{"formula": "SnZnGe2O4", "sg": "I4mm, No. 107", "xc": "LDA", "formation energy [eV/atom]": -1.34}
{"formula": "GaAuScY", "sg": "P-42m, No. 111", "xc": "GGA-PBEsol", "formation energy [eV/atom]": -0.71}
{"formula": "RuPdGe2", "sg": "Pmc21", "xc": "optB88-vdW", "formation energy [eV/atom]": -0.32}
{"formula": "InBAl4N6", "sg": "Cm, No. 8", "xc": "MACE-MPA-0 (machine-learned potential)", "formation energy [eV/atom]": -0.96}
{"formula": "InScAlN3", "sg": "Imm2, No. 44", "xc": "GGA-PBE", "remark": "doubtful: it includes the strain energy of another functional's geometry", "formation energy [eV/atom]": -0.83}
{"formula": "ZrSi3C2Ge2", "sg": "P3m1, No. 156", "xc": "rev-vdW-DF2", "formation energy [eV/atom]": 0.07}
{"formula": "Bi2Te3", "case": "sheet", "xc": "GGA-PBEsol", "formation energy [eV/atom]": -0.18}
{"formula": "MgZn2S2Se", "sg": "P3m1", "xc": "PET-OMAD-S (machine-learned potential)", "formation energy [eV/atom]": -0.92}
{"formula": "SnNbS4", "sg": "P2/m, No. 10", "xc": "PBE+D3(BJ)", "formation energy [eV/atom]": -0.78}
{"formula": "Zr2HfN3", "sg": "Immm, No. 71", "xc": "revTPSS", "remark": "doubtful: it includes the strain energy of another functional's geometry", "formation energy [eV/atom]": -1.87}
{"formula": "Hf3P2S3", "sg": "P-62m, No. 189", "xc": "r²SCAN", "remark": "doubtful: it includes the strain energy of another functional's geometry", "formation energy [eV/atom]": -1.30}
{"formula": "SnCdHgSe2S2", "sg": "C2, No. 5", "xc": "PET-OMAD-S (machine-learned potential)", "formation energy [eV/atom]": -0.36}
{"formula": "Sc2LuLaO6", "sg": "Pm, No. 6", "xc": "r²SCAN", "formation energy [eV/atom]": -3.72}
{"formula": "ordered HfBr1.5Cl1.5", "sg": "Cm, No. 8", "xc": "optB88-vdW", "remark": "doubtful: it includes the strain energy of another functional's geometry", "formation energy [eV/atom]": -1.79}
{"formula": "ordered In0.5Al0.5Sb", "sg": "Pmc21, No. 26", "xc": "r²SCAN+D3(BJ)", "remark": "doubtful: it includes the strain energy of another functional's geometry", "formation energy [eV/atom]": -0.20}
{"formula": "Hf3W3C5", "sg": "Cm", "xc": "r²SCAN", "formation energy [eV/atom]": -0.56}
{"formula": "zinc-blende SnC", "sg": "F-43m", "xc": "LDA", "formation energy [eV/atom]": 0.82}
{"formula": "NiFeB", "sg": "Amm2, No. 38", "xc": "MACE-MPA-0 (machine-learned potential)", "formation energy [eV/atom]": -0.26}
{"formula": "kesterite-type SnHgCu2Se4", "xc": "PBEsol+D3(BJ)", "formation energy [eV/atom]": -0.14}
{"formula": "Hf3Nb3C2N4", "sg": "C2/m", "case": "C2/m order with 33% unlike pairs", "xc": "optB88-vdW", "formation energy [eV/atom]": -1.52}
{"formula": "Ti2LiYO6", "sg": "Pmn21, No. 31", "xc": "GGA-PBEsol", "formation energy [eV/atom]": -3.18}
{"formula": "CaHfH6", "sg": "R-3m", "xc": "r²SCAN", "formation energy [eV/atom]": -0.35}
{"formula": "Sb4P3Cl3", "sg": "Cm, No. 8", "xc": "MACE-MPA-0 (machine-learned potential)", "formation energy [eV/atom]": -0.26}
{"formula": "Co6VZr", "sg": "P63/mmc, No. 194", "xc": "GGA-PBE", "formation energy [eV/atom]": -0.13}